Q: What does r2SCAN+D3(BJ) give for HfTaSi2O8 [C2/m] (-1.5% (100) biaxial strain)?
A: The strain energy is 6.734 meV atom⁻¹ and the average in-plane stress (tensile positive) is -5.936 GPa.

Task: estimate the PET-OMat-S (machine-learned potential) result for Na3ZnCl5 [I4/mcm] (remark: without LO-TO splitting).
Answer: highest-frequency Γ mode without LO–TO splitting 310 cm-1